Computed values

When a surface Ta atom (bonded to 5 N, and to C of the adsorbate; 0.6 Å below the adsorbate-free surface's top heavy atom) beside reacted hexafluorobutadiene (split into C4F2 (on N and Ta) and 4 × F (on Ta)) on clean c-TaN(100) with a distorted structure (coverage 0.65 per nm²) is calculated with PBEsol ΔSCF on r2SCAN+rVV10 geometries (remark: its lab check passed, but had no case like this; the thin slab distorts; the surface is metastable, as it has a lower form; the slab is probably too thin, so it may be 0.4 eV off; its calibration, in a metal, may not carry over; other products may be lower), the core-level Ta 4f7/2 binding energy (from the Fermi level, calibrated to one measured line) is 23.75 eV.